In₆GaP₄As₃ (space group P1), Ga_P (q = 0) (site 1 of 4), 28 atoms/cell | DFT-r2SCAN | avg. 1NN radial relaxation around the defect (+ outward, − inward) 0.062 Å | maximum host-atom displacement 0.141 Å
CsKZnSn (space group P2₁/m), Sn_Zn (q = 0), 32 atoms/cell | DFT-r2SCAN | avg. 1NN radial relaxation around the defect (+ outward, − inward) 0.226 Å | maximum host-atom displacement 0.249 Å
MgCd₃S₃Se (space group Cm), Vac_S (q = 0) (next to 4 Cd), 48 atoms/cell | DFT-r2SCAN | avg. 1NN radial relaxation around the defect (+ outward, − inward) -0.299 Å | maximum host-atom displacement 0.636 Å
Ti₅VC₃ (space group Cmmm), Va_V (q = 0), 36 atoms/cell | DFT-r2SCAN | avg. 1NN radial relaxation around the defect (+ outward, − inward) 0.046 Å | maximum host-atom displacement 0.103 Å
MgAg₂Ga₅ (space group Pbam), Vac_Ga (q = 0) (next to 4 Ag, 6 Ga and 2 Mg), 32 atoms/cell | DFT-PBEsol | avg. 1NN radial relaxation around the defect (+ outward, − inward) -0.136 Å | maximum host-atom displacement 0.848 Å
SrTcO₃ (space group Imma), Vac_O (q = 0) (5-fold site), 30 atoms/cell | DFT-r2SCAN | avg. 1NN radial relaxation around the defect (+ outward, − inward) -0.232 Å | maximum host-atom displacement 0.233 Å
ZrTi₂MoN₂ (space group P2/m), Ti_Mo (q = 0), 24 atoms/cell | DFT-r2SCAN | avg. 1NN radial relaxation around the defect (+ outward, − inward) -0.017 Å | maximum host-atom displacement 0.067 Å
RuNi₂Cu (space group P6̄m2), Vac_Ni (q = 0), 36 atoms/cell | DFT-r2SCAN | avg. 1NN radial relaxation around the defect (+ outward, − inward) -0.017 Å | maximum host-atom displacement 0.038 Å
Mo₂CrIr₅ (space group Amm2), Mo_Ir (q = 0) (site 2 of 3), 32 atoms/cell | DFT-r2SCAN | avg. 1NN radial relaxation around the defect (+ outward, − inward) 0.004 Å | maximum host-atom displacement 0.040 Å
Hf₂Pt₉Bi (space group P4/mmm), Hf_Pt (q = 0) (site 3 of 4), 24 atoms/cell | DFT-r2SCAN | avg. 1NN radial relaxation around the defect (+ outward, − inward) 0.008 Å | maximum host-atom displacement 0.178 Å
InGa₃Sb₄ (space group P3m1), Ga_In (q = 0), 32 atoms/cell | DFT-r2SCAN | avg. 1NN radial relaxation around the defect (+ outward, − inward) -0.118 Å | maximum host-atom displacement 0.145 Å
ScVF₆ (space group Fm3̄m), Va_V (q = 0), 32 atoms/cell | DFT-r2SCAN | avg. 1NN radial relaxation around the defect (+ outward, − inward) 0.159 Å | maximum host-atom displacement 0.159 Å
Pb₂SnS₂Te (space group P3m1), Te_Pb (q = 0) (site 2 of 4), 36 atoms/cell | DFT-HSE06 | avg. 1NN radial relaxation around the defect (+ outward, − inward) -0.007 Å | maximum host-atom displacement 0.516 Å
Zr₃Nb₄N₇ (space group Cm), Vac_Zr (q = 0) (site 2 of 3), 42 atoms/cell | DFT-r2SCAN | avg. 1NN radial relaxation around the defect (+ outward, − inward) 0.088 Å | maximum host-atom displacement 0.430 Å
Ca₃Mg₂Ag (space group C2/m), Ag_Mg (q = 0) (next to 4 Ag, 8 Ca and 2 Mg), 36 atoms/cell | DFT-r2SCAN | avg. 1NN radial relaxation around the defect (+ outward, − inward) -0.016 Å | maximum host-atom displacement 0.158 Å
Ti₂SnPtS₈ (space group P3m1), Vac_Ti (q = 0) (site 1 of 2), 36 atoms/cell | r²SCAN+rVV10 | avg. 1NN radial relaxation around the defect (+ outward, − inward) -0.063 Å | maximum host-atom displacement 0.246 Å
Ta₄Nb₂TiC₇ (space group Cm), Ta_Nb (q = 0) (site 2 of 2), 42 atoms/cell | DFT-r2SCAN | avg. 1NN radial relaxation around the defect (+ outward, − inward) -0.019 Å | maximum host-atom displacement 0.025 Å
SnSiGe₂ (space group P3m1), Si_Ge (q = 0) (site 4 of 4), 32 atoms/cell | DFT-r2SCAN | avg. 1NN radial relaxation around the defect (+ outward, − inward) -0.037 Å | maximum host-atom displacement 0.041 Å
TiTaCo4Pt2 (space group Pmm2), neutral Co-on-Pt antisite (next to 6 Co, 2 Pt and 4 Ta), 32-atom cell | DFT-r2SCAN (remark: doubtful) | avg. 1NN radial relaxation around the defect (+ outward, − inward) -0.053 Å | maximum host-atom displacement 0.089 Å
YPd₇Si₂ (space group I4/mmm), Vac_Si (q = 0), 30 atoms/cell | DFT-r2SCAN | avg. 1NN radial relaxation around the defect (+ outward, − inward) -0.030 Å | maximum host-atom displacement 0.079 Å
W₃MoCu₂Al₁₀ (space group P4/mmm), Vac_W (q = 0) (next to 8 Al and 4 Cu), 32 atoms/cell | DFT-r2SCAN | avg. 1NN radial relaxation around the defect (+ outward, − inward) -0.039 Å | maximum host-atom displacement 0.134 Å
Si3C (space group R3), neutral Si vacancy (site 1 of 5), 48-atom cell | DFT-r2SCAN (remark: doubtful: the result may have an error that comes from the set-up or the analysis) | avg. 1NN radial relaxation around the defect (+ outward, − inward) 0.005 Å
NbMo₁₁Al₄ (space group Amm2), Vac_Mo (q = 0) (site 5 of 6), 32 atoms/cell | DFT-r2SCAN | avg. 1NN radial relaxation around the defect (+ outward, − inward) -0.003 Å | maximum host-atom displacement 0.072 Å
AgTaO₃ (space group R3̄c), Vac_Ta (q = 0), 40 atoms/cell | DFT-r2SCAN | avg. 1NN radial relaxation around the defect (+ outward, − inward) 0.173 Å | maximum host-atom displacement 1.007 Å
AuCu₄Sn₃ (space group Pmm2), Vac_Sn (q = 0) (site 1 of 3), 32 atoms/cell | DFT-r2SCAN | avg. 1NN radial relaxation around the defect (+ outward, − inward) 0.129 Å | maximum host-atom displacement 0.395 Å
Cd2SeTe (space group Pm), neutral Cd vacancy (site 4 of 6), 24-atom cell | DFT-r2SCAN | avg. 1NN radial relaxation around the defect (+ outward, − inward) -0.135 Å | maximum host-atom displacement 0.264 Å
CrSn₄Se₈ (space group R3̄m), Vac_Se (q = 0) (3-fold site), 26 atoms/cell | DFT-PBEsol | avg. 1NN radial relaxation around the defect (+ outward, − inward) 0.035 Å | maximum host-atom displacement 0.288 Å
InAl3PAs3 (space group P3m1), neutral Al vacancy (site 1 of 3), 32-atom cell | DFT-r2SCAN | avg. 1NN radial relaxation around the defect (+ outward, − inward) 0.031 Å | maximum host-atom displacement 0.155 Å
Ruddlesden-Popper SrGd₂Al₂O₇, Vac_O (q = 0) (site 1 of 3), 48 atoms/cell | DFT-PBEsol | avg. 1NN radial relaxation around the defect (+ outward, − inward) 0.162 Å | maximum host-atom displacement 0.162 Å
Hf5AlSn2 (space group C2/c), neutral Hf vacancy (15-fold site), 32-atom cell | DFT-r2SCAN (remark: doubtful: the result may have an error that comes from the set-up or the analysis) | avg. 1NN radial relaxation around the defect (+ outward, − inward) 0.003 Å
Sc3Ni8Sn (space group Cm), neutral Ni vacancy (site 1 of 4), 36-atom cell | DFT-r2SCAN | avg. 1NN radial relaxation around the defect (+ outward, − inward) -0.036 Å | maximum host-atom displacement 0.045 Å
NbW₃S₇Se (space group P3m1), Vac_S (q = 0) (site 3 of 7), 36 atoms/cell | r²SCAN+D3(BJ) | avg. 1NN radial relaxation around the defect (+ outward, − inward) -0.033 Å | maximum host-atom displacement 0.057 Å